First-principles data

| Formula | Space group | Method | Result |
|---|---|---|---|
| Na2RuCl6 | P21/c | r2SCAN meta-GGA | first-neighbor distance r(Ru–Cl) 2.32 angstrom; first-neighbor distance r(Na–Cl) 2.80 angstrom |
| Mg2CdBr6·12H2O | R-3, rhombohedral | r2SCAN+rVV10 | first-neighbor distance r(O–H) 0.97 angstrom; first-neighbor distance r(Mg–O) 2.05 angstrom; first-neighbor distance r(H–Br) 2.27 angstrom; first-neighbor distance r(Cd–Br) 2.79 angstrom |
| BaPb2Se3 | Immm, orthorhombic | r2SCAN+rVV10 | first-neighbor distance r(Pb–Se) 3.06 angstrom; first-neighbor distance r(Ba–Se) 3.16 angstrom |
| Pd5Pt6Au | Immm, orthorhombic | r2SCAN meta-GGA | first-neighbor distance r(Pd–Pt) 2.76 angstrom; NN Pt–Pt separation 2.76 angstrom; first-neighbor distance r(Pd–Au) 2.77 angstrom |
| Sr2Ir3In5 | Cmc21 | r2SCAN meta-GGA | first-neighbor distance r(Ir–In) 2.69 angstrom; first-neighbor distance r(Sr–Ir) 2.93 angstrom |
| LiPb2BiTe4 | P2/m, monoclinic | r2SCAN+rVV10 | first-neighbor distance r(Li–Te) 3.02 angstrom; first-neighbor distance r(Bi–Te) 3.12 angstrom; first-neighbor distance r(Pb–Te) 3.18 angstrom |
| InGa5As4 | R3m, rhombohedral | r2SCAN+rVV10 | first-neighbor distance r(Ga–As) 2.42 angstrom; first-neighbor distance r(In–Ga) 2.64 angstrom |
| C6H14CuN4O12 | P-1, triclinic | r2SCAN+rVV10 | first-neighbor distance r(O–H) 0.97 angstrom; first-neighbor distance r(N–H) 1.02 angstrom; first-neighbor distance r(C–O) 1.22 angstrom; first-neighbor distance r(Cu–O) 1.95 angstrom |
| CaPdAl | Imma | r2SCAN meta-GGA | first-neighbor distance r(Pd–Al) 2.71 angstrom; first-neighbor distance r(Ca–Pd) 3.09 angstrom |
| Zr2FeNi | Amm2, orthorhombic | r2SCAN meta-GGA | first-neighbor distance r(Fe–Ni) 2.50 angstrom; first-neighbor distance r(Zr–Ni) 2.68 angstrom; first-neighbor distance r(Zr–Fe) 2.69 angstrom |
| K2TlLaCl6 | P21/c, monoclinic | r2SCAN+rVV10 | first-neighbor distance r(La–Cl) 2.78 angstrom; first-neighbor distance r(Tl–Cl) 3.09 angstrom; first-neighbor distance r(K–Cl) 3.11 angstrom |
| MnPS4 | P-1, triclinic | r2SCAN+rVV10 | first-neighbor distance r(P–S) 2.04 angstrom; first-neighbor distance r(Mn–S) 2.33 angstrom |
| MnSc7Cl12 | R-3, rhombohedral | r2SCAN meta-GGA | first-neighbor distance r(Mn–Sc) 2.39 angstrom; first-neighbor distance r(Sc–Cl) 2.52 angstrom |
| BaAg2Zn2 | I4/mmm, tetragonal | r2SCAN meta-GGA | NN Zn–Zn separation 2.63 angstrom; first-neighbor distance r(Ag–Zn) 2.68 angstrom; first-neighbor distance r(Ba–Ag) 3.47 angstrom |
| SnP7 | P21/c, monoclinic | r2SCAN meta-GGA | NN P–P separation 2.20 angstrom; first-neighbor distance r(Sn–P) 2.73 angstrom |
| BaCaMg2Ag4 | R-3m | r2SCAN meta-GGA | first-neighbor distance r(Mg–Ag) 2.80 angstrom; first-neighbor distance r(Ca–Ag) 2.97 angstrom; first-neighbor distance r(Ba–Ag) 3.40 angstrom |